{"formula": "K₂MnF₅·H₂O", "sg": "No. 11", "xc": "r²SCAN+U", "electron mass (normal to the ab plane) [m_e]": 6.2, "electron mass (along a) [m_e]": 7.8}
{"formula": "Cs3Tb2US6", "sg": "C2/m", "xc": "r²SCAN+rVV10", "site moments without 4f moments (U) [μB]": 2.59}
{"formula": "SrPbTi2O6", "sg": "Amm2", "xc": "r2SCAN", "field gradient Vzz (Sr) [×10²¹ V/m²]": 3.14, "field gradient's asymmetry (Sr)": 0.20, "quadrupole coupling size (Sr) [MHz]": 23.1, "highest NQR line (Sr) [MHz]": 3.84, "field gradient Vzz (Pb) [×10²¹ V/m²]": -10.3, "field gradient's asymmetry (Pb)": 0.15}
{"formula": "TlBeScS₃", "sg": "No. 63", "xc": "r2SCAN", "mean electron effective mass [m_e]": 1.40}
{"formula": "Li₃NdSb₂", "sg": "No. 164", "xc": "r2SCAN", "states at the Fermi level [per eV per atom]": 0.016}
{"formula": "RhPd₃Sb₂", "sg": "No. 72", "xc": "r2SCAN", "colour CIELAB (L*)": 79, "colour CIELAB (a*)": 1, "colour CIELAB (b*)": 8, "colour CIELAB (C*)": 8}
{"formula": "Mg₃NbFe₈", "sg": "No. 160", "xc": "r2SCAN", "net magnetic moment [μB/atom]": 1.4}
{"formula": "C₉H₁₁Cu₂N₁₅", "sg": "No. 2", "xc": "r²SCAN+rVV10", "elastic constant (C11) [GPa]": 57.3, "elastic constant (C12) [GPa]": 15.3, "elastic constant (C13) [GPa]": 16.9, "elastic constant (C22) [GPa]": 29.9, "elastic constant (C23) [GPa]": 18.3, "elastic constant (C33) [GPa]": 35.9}
{"formula": "Ag₅Sn", "sg": "No. 5", "xc": "r2SCAN", "computed band gap with spin-orbit coupling [eV]": 0.00}
{"formula": "La₂NiAl₆Si₄", "sg": "No. 166", "xc": "r2SCAN", "shear modulus [GPa]": 52.6, "Young's modulus [GPa]": 131, "Poisson ratio": 0.25, "density [g/cm³]": 3.88, "hydrostatic bulk modulus [GPa]": 86.2, "universal anisotropy index": 0.30}
{"formula": "HfSnS₄", "sg": "No. 12", "case": "Mössbauer hyperfine parameters of 119Sn", "xc": "r²SCAN+rVV10", "isomer shift against CaSnO3 or SnO2 (Sn) [mm/s]": 1.07, "quadrupole splitting (Sn) [mm/s]": -0.39, "field gradient Vzz (Sn) [×10²¹ V/m²]": 4.75, "field gradient's asymmetry (Sn)": 0.10}
{"formula": "BaNiUS₃", "sg": "No. 63", "xc": "r2SCAN", "electrons per atom (filled shells, Ba 5p)": 6.0, "band centre from the valence band top (filled shells, Ba 5p) [eV]": -13.90, "electrons per atom (filled shells, Ni 3d)": 8.9, "band centre from the valence band top (filled shells, Ni 3d) [eV]": -1.53, "electrons per atom (filled shells, U 6d)": 2.6, "electrons per atom (filled shells, U 5f)": 3.0}
{"formula": "ordered YPt₂Ga₀.₅Al₀.₅", "sg": "No. 164", "xc": "r2SCAN", "permittivity at 633 nm (ε1)": -5.0, "permittivity at 633 nm (ε2)": 12}
{"formula": "Ti₂CoGa", "sg": "No. 123", "xc": "r2SCAN", "magnetisation [T]": 0.42, "spin polarisation at Fermi level [%]": 50}
{"formula": "Ba₂YCr₃O₈", "sg": "No. 123", "xc": "r²SCAN+U", "states at the Fermi level [per eV per atom]": 0.12}
{"formula": "Mg2Co3Sn", "sg": "P63/mmc", "xc": "r2SCAN", "magnetisation [T]": 0.59, "spin polarisation at Fermi level [%]": -13}